Computed values

* Li6Sn2SiF18 (space group P3): r2SCAN0 theoretical band gap 9.55 eV
* (110)-oriented tetragonal Al₃Rh₂Mn surface (space group P4/mmm, no. 123), 8.3 Å film: HSE06 theoretical band gap 0.00 eV
* (010)-oriented monoclinic Al₂O₃ surface (space group C2/c, no. 15), 11.5 Å film: TASK theoretical band gap 6.09 eV [expt.: bulk Al2O3 (phase not stated): band gap 8.86 eV (perpendicular)]
* (112̄0)-oriented rhombohedral La₂SrP surface (space group R3m, no. 160), 8.1 Å film: HISS theoretical band gap 0.00 eV
* delta-WN: WC theoretical band gap 0.00 eV
* orthorhombic Co₃Mn₂Si (space group Cmmm, no. 65): HISS theoretical band gap 0.00 eV
* (101̄0)-oriented hexagonal CoNbP surface (space group P6̄2m, no. 189), 5.2 Å film: HSE06 theoretical band gap 0.00 eV
* La2Au4Ag3 (space group Fmmm), (001) surface, 14.5 Å film: r2SCAN theoretical band gap 0.00 eV
* MgCd2Se3 (space group P-3m1), (11-20) surface, 7.9 Å film: MS2 theoretical band gap 0.70 eV
* (001)-oriented orthorhombic CrGe₂ surface (space group Pnma, no. 62), 4.1 Å film: HSE12 theoretical band gap 0.00 eV
* Ca2MgCu4 (space group I4/mcm), (101) surface, 12.0 Å film: HSE06 theoretical band gap 0.00 eV
* (010)-oriented orthorhombic Ni₃K₂Se₄ surface (space group Fddd, no. 70), 10.4 Å film: HSE06 theoretical band gap 0.00 eV
* (112̄0)-oriented trigonal AlLaSi₂ surface (space group P3̄m1, no. 164), 4.2 Å film: HSE06 theoretical band gap 0.00 eV
* AgCu2I4 (space group C2): HSE06 theoretical band gap 0.00 eV
* In2O3 (space group R-3): HSE06 theoretical band gap 2.79 eV [expt.: In2O3 (Ia-3): band gap 2.62 eV (single crystal, indirect forbidden transition, optical absorption)]
* YRu2Ge2 (space group I4/mmm), (100) surface, 6.3 Å film: PBEsol theoretical band gap 0.00 eV
* (101)-oriented tetragonal MnK₂Cl₄Br₂ surface (space group I4/mmm, no. 139), 11.3 Å film: vdW-DF-C09 theoretical band gap 0.93 eV
* (110)-oriented orthorhombic PbKF₂Br surface (space group Cmcm, no. 63), 10.8 Å film: N12-SX theoretical band gap 4.97 eV
* tetragonal V₄SiSb₂ (space group I4/mcm, no. 140): HSE06 theoretical band gap 0.00 eV
* (110)-oriented tetragonal Ni₂CoFe₂Mn surface (space group P4/mmm, no. 123), 3.4 Å film: PBEsol theoretical band gap 0.00 eV
* (010)-oriented orthorhombic La₄GeP₂ surface (space group Cmcm, no. 63), 13.7 Å film: LDA theoretical band gap 0.00 eV
* monoclinic CuAuSr₂ (space group P2₁/m, no. 11): OFR2 theoretical band gap 0.00 eV
* HfTiMo2N4 (space group C2/m): HSE06 theoretical band gap 0.00 eV
* orthorhombic CuCd₂Mg (space group Fmmm, no. 69): vdW-DF theoretical band gap 0.00 eV
* monoclinic BiHf₂Sb₅ (space group Cm, no. 8): SCAN theoretical band gap 0.00 eV
* (112̄0)-oriented rhombohedral ZnCd₄S₄Te surface (space group R3m, no. 160), 4.1 Å film: HSE06 theoretical band gap 3.12 eV
* Ca2HgSn (space group Fm-3m), (110) surface, 8.0 Å film: HSE06 theoretical band gap 0.00 eV
* (101)-oriented tetragonal PtTl₂Cl₄Br₂ surface (space group I4/mmm, no. 139), 5.7 Å film: HSE06 theoretical band gap 2.83 eV
* (101̄0)-oriented trigonal LaLi₃As₂ surface (space group P3̄m1, no. 164), 7.5 Å film: r2SCAN+D3(BJ) theoretical band gap 0.79 eV
* monoclinic Pd₃NiSr₄Se₈ (space group C2/m, no. 12): PBEsol (remark: doubtful: the gap is so narrow that the bands may be crossed or inverted) theoretical band gap 0.03 eV
* (112̄0)-oriented hexagonal PdSrSb surface (space group P6̄m2, no. 187), 6.8 Å film: HSE06 theoretical band gap 0.00 eV
* Ta3Te2Se4 (space group Cm): HSE12 theoretical band gap 0.00 eV